Crystal	Space group	System	Method	Remark	Result
wurtzite AlN	P63mc	W on Al's site, charge +2, spin 1/2, about Cs symmetry, nucleus: N with 1 W at 1.94 Å and 3 Al at 1.94 to 1.95 Å, 1.94 Å from the atom with the most spin	HSE06	-	isotropic part of the nitrogen-14 hyperfine tensor -1.49 MHz; ¹⁴N anisotropic hyperfine constant b (A∥ = a + 2b) 3.56 MHz; ¹⁴N nuclear quadrupole coupling constant -0.84 MHz; quadrupole asymmetry parameter 0.14; atomic spin population (Voronoi partitioning) 0.066 electrons; local p-channel spin population (PAW-sphere projection) 0.024 electrons
h-BN	No. 194	vacancy–Mg complex (V_N–Mg_B), at the measured lattice, charge -1, spin 1/2, about Cs symmetry, nucleus: N with 3 B at 1.46 to 1.55 Å, 1.55 Å from the atom with the most spin, mean of 2 alike	r²SCAN on HSE06 geometries	in a test radical the isotropic part was over 25% off the all-electron value	isotropic part of the nitrogen-14 hyperfine tensor -0.02 MHz; ¹⁴N anisotropic hyperfine constant b (A∥ = a + 2b) 1.11 MHz
GaN	-	Re-for-Ga substitution (Re_Ga), charge +1, spin 1/2, about Cs symmetry, nucleus: N with 1 Re at 1.93 Å and 3 Ga at 1.98 to 2.00 Å, 1.93 Å from the atom with the most spin, mean of 2 alike	r²SCAN on HSE06 geometries	in a test radical the isotropic part was over 25% off the all-electron value	isotropic part of the nitrogen-14 hyperfine tensor 0.91 MHz; ¹⁴N anisotropic hyperfine constant b (A∥ = a + 2b) 2.44 MHz
Si2N2O	No. 36	N–N complex (N_O–N_O), charge +1, spin 1/2, about Cs symmetry, nucleus: N with 3 Si at 1.71 to 1.74 Å, 3.66 Å from the atom with the most spin, mean of 2 alike	PBEsol on HSE06 geometries	-	isotropic part of the nitrogen-14 hyperfine tensor 3.49 MHz; ¹⁴N anisotropic hyperfine constant b (A∥ = a + 2b) 0.85 MHz; ¹⁴N nuclear quadrupole coupling constant -2.02 MHz; atomic spin population (Voronoi partitioning) 0.016 electrons
β-Si3N4	P63/m	Rh on Si's site, charge 0, spin 1/2, about Cs symmetry, nucleus: N with 3 Si at 1.72 Å, 4.41 Å from the atom with the most spin	HSE06	-	isotropic part of the nitrogen-14 hyperfine tensor 4.00 MHz; ¹⁴N anisotropic hyperfine constant b (A∥ = a + 2b) 0.97 MHz; ¹⁴N nuclear quadrupole coupling constant -2.19 MHz; quadrupole asymmetry parameter 0.21; atomic spin population (Voronoi partitioning) 0.017 electrons; s contribution to the site's PAW-sphere spin magnetisation 0.001 electrons
MgO	-	vacancy–N complex (V_Mg–N_O), charge -1, spin 1, about C2v symmetry, nucleus: N with 5 Mg at 2.19 to 2.24 Å, part of the defect and with the most spin	r²SCAN on HSE06 geometries	in a test radical the isotropic part was over 25% off the all-electron value	isotropic part of the nitrogen-14 hyperfine tensor 37.0 MHz; ¹⁴N anisotropic hyperfine constant b (A∥ = a + 2b) -19.1 MHz